Computed values

Task: estimate the HISS result for oxygen vacancy with incorporated fluorine near the interface between amorphous HfO2 and the amorphous In3GaZn2O8 beneath it (depth in a-HfO2 = 0.0 Å, relative to interface 2) (remark: one site in one model; shallow levels aren't counted).
Answer: stable defect charge from VBM to CBM of amorphous In3GaZn2O8 1 e

Task: estimate the HISS result for an O vacancy near the interface of amorphous Al2O3 on amorphous In3GaZn2O8 (3.2 Å into the amorphous Al2O3 from interface 2, at a site bonded to 3 Al) (remark: one site in one model; shallow levels aren't counted; a nearby site is lower; a lower state of another sort isn't counted; a lower structure may be missing).
Answer: stable defect charge from VBM to CBM of amorphous In3GaZn2O8 2 e